At the DFT-r2SCAN level, SiO2/Si(110) interface with a nearby oxygen vacancy (distance to interface 2 = 3.4 Å, in a-SiO2, Si coordination number 2) (remark: one site in one model; one charge is only metastable; the carrier is trapped on other atoms nearby; its rebonding leaves an atom further out short of a bond; the same calculation in HSE06 missed its lab check) shows a (+1/0) charge transition level above the Si VBM of -1.03 eV. At the RPBE//rev-vdW-DF2 level, the reaction Ti(N(CH3)2)2Cl2* → Ti(N(CH3)2)Cl2* + N(CH3)2* on Si-terminated C54-TiSi2(111) precovered with 3.7 N(CH3)2 per nm² (1.36 nm² cell) (remark: the barrier may be too high, as the path starts above the reactants' lowest state; the layer rearranges into a higher form than its reference, and a lower one may exist; it binds differently on the clean surface) shows a difference in gas-referenced transition-state energy between the covered and clean surfaces (covered − clean) of 4.64 eV. At the LAK on r²SCAN geometries level, an In atom (bonded to 5 O and 1 H; to 6 O without the defect; 2.29 Å from the defect) at interstitial H (charge -1; as H on metal; nearest metals In at 1.8 Å, In at 2.3 Å, In at 2.7 Å, In at 3.0 Å and Ga at 3.2 Å) in amorphous oxide with a metal composition of In:Ga:Zn = 3:1:1 (remark: such values missed their lab check, which had only other elements; a learned potential made the glass; usually not the lowest form at this charge) shows a ¹¹⁵In C_Q of 264 MHz. According to DFT-r2SCAN, Ir_i in amorphous Zr2Al2O7 (charge state +2, averaged over the lowest-energy site in each cell) (remark: this method missed its lab check; a learned potential made the glass) has a nearest-neighbor distance of Ir of 1.96 Å. At the optB88-vdW//rev-vdW-DF2 level, the reaction Cu(dmap)2* → Cu(CH3N(CH3)CH2C(CH3)O)(dmap)* + H* on Al-terminated θ-CuAl2(001) precovered with 16.4 H per nm² (1.83 nm² cell, dmap: 1-dimethylamino-2-propoxide) (remark: the same calculation in rev-vdW-DF2 missed its lab check on clean surfaces' barriers; the surface itself rearranges; a bond is so stretched that an adsorbate may be little more than its pieces; the layer rearranges into a higher form than its reference, and a lower one may exist; an adsorbed state may be short-lived; it may split as it lands; the saddle has no imaginary mode on a rigid slab; may include a further rebuilding of the surface) shows a transition-state energy relative to the adsorbed reactant of 1.94 eV. At the HSE06 ΔSCF level, a Ga atom (bonded to 3 N at 1.87 to 1.89 Å; 2.3 Å from the defect's centre; 1.1 Å into the GaN from the interface at the Ga face (0001) of GaN) at an O vacancy (charge +2; 0.7 Å into the amorphous SiO2 from the interface at the Ga face (0001) of GaN) in a stack of slab of GaN with SiO2-covered polar faces (remark: atoms' shifts narrowly missed their lab check; one small model of the interface) shows a XPS binding-energy shift of Ga 2p from the same atom's defect-free value of 1.40 eV. At the B3LYP-D4/C-PCM level, the intermediate in the aqueous cleavage of the Si-C bond of SiF3-CH2OH (a cluster model of a low-k film, as made or after a plasma) by OH⁻ (3 further explicit waters, etchant at 1 mol/L, associative path; at this point: adduct) shows a Si–C distance to the leaving group of 1.891 Å, an interatomic distance between Si and O in the new bond of 1.678 Å and an entering group–reaction centre–leaving group bond angle of 123 degrees. At the r²SCAN+rVV10 level, MeOH adsorbed on hydroxylated monoclinic ZrO2(001), with 7.5 bridging OH per nm² (molecular adsorption, coverage 0.93 nm⁻²) (remark: not checked against measurements) shows an adsorption energy (negative if bound) of -1.08 eV. According to rev-vdW-DF2, the reaction Rh(hfac)(CO)2* + O* → Rh(CF3C(O)CC(CF3)O)(CO)2* + OH* on Rh(100) (hfac: hexafluoroacetylacetonate) (remark: this method puts whole depositions too far uphill) has a reaction energy relative to isolated adsorbed species, without coadsorbate interactions of 0.28 eV. According to harmonic transition-state theory on rev-vdW-DF2, CH3CCHCCH2(a) → CH2CCHC(a) + CH3(a), CoSi2(110), Co/Si termination (remark: this method missed its lab check on barriers) has a 200 °C forward rate constant, log10(k/s⁻¹) of -3.8, a 300 °C forward rate constant, log10(k/s⁻¹) of -0.8, a 400 °C forward rate constant, log10(k/s⁻¹) of 1.3 and a log10(k_rev/s⁻¹) at 300 °C, per site at unit coverages of 5.4. At the DFT-HSE06 level, a complex of the hydrogen interstitial and a hafnium substitutional on germanium in quartz-type germanium dioxide (charge 0, spin 1/2, about C1 symmetry, nucleus: O with 1 H at 0.98 Å, 1 Hf at 2.02 Å and 1 Ge at 2.18 Å, 2.18 Å from the atom with the most spin) (remark: this charge is never the stable one) shows a ¹⁷O Fermi contact term of -148 MHz, an anisotropic ¹⁷O hyperfine coupling constant b (A∥ = a + 2b) of -25.1 MHz, a ¹⁷O quadrupolar coupling constant C_Q of -5.78 MHz, a nuclear quadrupole coupling asymmetry η of 0.39, a local spin population from Voronoi analysis of 0.157 electrons and a s-projected spin magnetization within the atom's PAW sphere of 0.017 electrons. According to LAK on r²SCAN geometries, a Ga atom (bonded to 5 O; to 4 O without the defect; 2.47 Å from the defect) at interstitial H (charge -1; as a hydroxyl; nearest metals Ga at 2.5 Å, Zn at 2.5 Å, Ga at 2.5 Å, Ga at 2.5 Å and Ga at 2.7 Å) in amorphous In-Ga-Zn oxide (In:Ga:Zn = 1:4:1) (remark: such values missed their lab check; a learned potential made the glass; metals trap two of the electrons, and in HSE06 such forms are almost never as stable as charge +1; includes a lasting rearrangement of the glass) has a ⁷¹Ga quadrupole coupling C_Q (eQV_zz/h) of -5.6 MHz. According to r²SCAN+rVV10, a supported In_2 cluster on a single layer of MoSe2 (lowest-energy isomer identified, without surface reaction) (remark: this method missed its lab check) has an energy released per atom when isolated adatoms aggregate into the cluster (positive if exothermic) of 0.15 eV, a ΔE for detaching one adatom to infinite separation on the surface of 0.31 eV and a binding energy per atom relative to free atoms (positive = bound) of 1.37 eV. At the r²SCAN+rVV10 level, the initially bare (110) surface of rutile SnO2 after exchanging 1.6 oxygen atoms per square nanometer for 2 bromine atoms apiece (1.29 nm^2 surface supercell) (remark: from a provisional projection; sensitive to the slab's thickness) shows a mean Br-Sn ICOHP for added bromine bonded to 1 Sn of -5.20 eV and an average Br–Sn ICOBI of added Br atoms coordinated to 1 Sn of 0.78. According to r²SCAN molecular dynamics, the recoil ejection of AlF from the surface of fluorinated α-Al2O3(0001) with 5.1 singly coordinated and 5.1 bridging F per nm² (33.07 eV recoil along the outward surface normal applied to AlF as a unit, bridging ligands included, 5 Al-O and 2 F-Al surface bonds, Al 3.24 Å beneath the topmost atom, 1.37 nm² supercell, T = 0 K, single MD trajectory, fragment taken as the kicked atoms with any ligands carried along, less any that detached) has a m_sph of the departing fragment at t = 124.87 fs of 0.23 Bohr magnetons and a m_sph of the departing fragment at t = 152.17 fs of 0.30 Bohr magnetons. At the DFT-r2SCAN level, V migration by the vacancy mechanism in AuAl2 (space group Fm-3m) (on Al's site, paired with a vacancy of Al) (remark: not checked against measurements; activation energies built on it missed their lab check) shows a barrier to long-range 3D migration of 1.14 eV and a highest saddle-point energy for solute jumps, relative to the most stable solute–vacancy pair of 1.10 eV. At the HISS level, a complex of a zinc substitutional on gallium and an iron substitutional on gallium in gallium nitride (net magnetization 4 μB (q = 0), 5 μB (q = -1), metastable geometry for q = 0) (remark: such values missed their lab check) shows an E_rel (q = 0, from the q = -1 geometry) of 0.49 eV, a dimensionless Huang–Rhys coupling constant S for the defect relaxing in charge state 0 from its charge -1 geometry of 14, an effective vibrational energy ħΩ of the charge 0 state along the 0/-1 configuration coordinate of 27 meV, an E_rel (q = -1, from the q = 0 geometry) of 0.70 eV, a dimensionless Huang–Rhys coupling constant S for the defect relaxing in charge state -1 from its charge 0 geometry of 16 and an effective vibrational energy ħΩ of the charge -1 state along the 0/-1 configuration coordinate of 38 meV. According to DFT-r2SCAN, an O atom (bonded to 1 In, 1 Ga and 2 Zn at 1.85 to 2.19 Å) in amorphous oxide with a metal composition of In:Ga:Zn = 2:3:1 (pristine, quenched model 3) (remark: such values missed their lab check; a learned potential made the glass) has an electric quadrupole coupling constant C_Q of the O-17 nucleus of -2.89 MHz and an asymmetry parameter of the nuclear quadrupole interaction of 0.51. According to RPBE on r²SCAN geometries, vacancy-mediated platinum diffusion in diniobium nitride (space group P-31m) (Nb-site substitutional–vacancy pair, vacancy also on the Nb site) (remark: not checked against measurements) has an E_b(solute–vacancy), with E_b > 0 for attraction of 0.27 eV. At the DFT-r2SCAN level, C on O's site with added H near the interface of amorphous HfO2 on amorphous InGaZnO4 (1.0 Å into the amorphous InGaZnO4 from interface 2) (remark: one site in one model; not checked against measurements) shows a dissociation energy for release of a free H atom, defect charge q = 0 in both initial and final states of 2.59 eV and a dissociation energy for release of a free H atom, defect charge q = -1 in both initial and final states of 3.58 eV. According to r²SCAN+rVV10, a 3-layer stack of α-In2Se3 (fourfold side down) in AbBcA CaAbC BcCaB stacking (stacking sequence read from the bottom up, capital letters denote anions) (remark: not checked against measurements; rough, as the gap is nearly or fully closed) has an interlayer adhesion energy per interface of 16.51 meV Å⁻², a Δφ (electrostatic potential in vacuum, above minus below) of -2964.8 mV and an out-of-plane polarization P_2D (positive upward) of -26.251 pC/m. According to DFT-HSE06, interstitial O atom in the vicinity of the a-HfO2/a-In2O3 interface (a-In2O3, 2.9 Å from interface 2, bonding 1 Hf + 2 In (charge +1) / 4 In (charge -2)) (remark: one site in one model; its depth differs with its charge; this method missed its lab check) has an isotropic O-17 hyperfine coupling constant of the atom with the largest spin density, charge state -1 of -72.9 MHz. According to rev-vdW-DF2, SiH3CH3 adsorbed on the CH3-precovered (6.8 nm⁻²), Co/Si-terminated CoSi(100) surface (cell cross-section 1.17 nm^2) (remark: this method missed its lab check on clean surfaces; it may split as it lands) has a ΔE_ads relative to the clean surface (positive = weaker adsorption) of 0.77 eV. At the DFT-r2SCAN level, Ti2AlN (space group P63/mmc) (Mn+1AXn (MAX) phase, pulled along [0001], remaining stress components fully relaxed) shows a d_min(Ti–Al) at peak stress (neighbor pairs of the unstrained lattice) of 3.3 Å, a maximum Ti–Al bond length at peak stress (bonds as defined in the unstrained crystal) of 3.30 Å, a d_min(Ti–N) at peak stress (neighbor pairs of the unstrained lattice) of 2.1 Å, a maximum Ti–N bond length at peak stress (bonds as defined in the unstrained crystal) of 2.10 Å, a shortest Al–Al bond length at peak stress among bonds present in the unstrained crystal of 2.91 Å and a max. Al-Al interatomic distance at max. stress (zero-strain neighbor list) of 2.91 Å.